Simulation summary

HSE06 gives the (100) surface of BaEr2NiO5 in Immm (3.7 Å film) (remark: doubtful: this k-mesh is coarse for a metal) an electron affinity of 1.5 eV.